Within PBEsol, Al₃SbAs₂ in #119 is found to have an orientationally averaged effective hole mass (harmonic average) of 0.207 m0, a Voigt–Reuss–Hill shear modulus of 34.90 GPa, a Hill Young's modulus E_H of 88.79 GPa, a single-crystal elastic constant C11 of 118.8 GPa and a single-crystal elastic constant C12 of 27.58 GPa.
Within LDA, α-PbO2-type TiO₂ is found to have an orientationally averaged effective hole mass (harmonic average) of 1.486 m0. In the lab, TiO2 (anatase, I41/amd) shows a hole mass of 0.8 m_e (298 K).
Zn7SeSTe5 in Cm was studied in SCAN, where its orientationally averaged effective hole mass (harmonic average) equals 0.232 m0.
Ga5P3As2 in R3m was studied in LDA, where its orientationally averaged effective hole mass (harmonic average) equals 0.122 m0.
ZnCd₃Se₄ in #156 (+4.5% strain along the [112̄0] axis, no transverse cell relaxation) was studied in PBEsol, where its orientationally averaged effective hole mass (harmonic average) equals 0.153 m0 and its uniaxial stress σ (positive in tension) equals 3.160 GPa.
27R-SiC ([11̄00] axis strained uniaxially by +2%) was studied in LDA, where its orientationally averaged effective hole mass (harmonic average) equals 0.592 m0. Experiment gives unstrained SiC (4H, P63mc) a hole mass of 1 m_e (300 K).
SnSi₃O₈ in #156 was studied in BLYP, where its orientationally averaged effective hole mass (harmonic average) equals 2.198 m0.
La₃Si₂N₃O₄ in #71 (+2.25% (001) biaxial strain, out-of-plane dimension fixed) was studied in PBE, where its orientationally averaged effective hole mass (harmonic average) equals 0.960 m0, its strain energy per atom equals 16.31 meV per atom and its average of the two in-plane principal stresses (tension taken as positive) equals 9.148 GPa.
Within PBEsol+D3, Zn₂CdTe₃ in #156 ([11̄00] axis strained uniaxially by +1%) is found to have an orientationally averaged effective hole mass (harmonic average) of 0.154 m0.
Within LDA, LiAsO3 in R-3c (remark: doubtful) is found to have an orientationally averaged effective hole mass (harmonic average) of 1.286 m0.
Within GLLB-SC, InP is found to have an orientationally averaged effective hole mass (harmonic average) of 0.173 m0. Experiment gives InP (F-43m) a hole mass of 0.64 m_e.
A 2D form of Pt₄SeS₇ was studied in r²SCAN, where its orientationally averaged effective hole mass (harmonic average) equals 0.744 m0.
Within PBEsol, SnSiO₄ in #3 is found to have an orientationally averaged effective hole mass (harmonic average) of 5.313 m0.
Within vdW-DF-cx, Cu₃ScSe₃ in #148 is found to have an orientationally averaged effective hole mass (harmonic average) of 0.319 m0.
Within revPBE, α-AlNaO₂ ([11̄00] axis strained uniaxially by +0.5%) (remark: doubtful) is found to have an orientationally averaged effective hole mass (harmonic average) of 2.347 m0.
TaNa₂O₃ in #12 was studied in optB86b-vdW, where its orientationally averaged effective hole mass (harmonic average) equals 1.625 m0.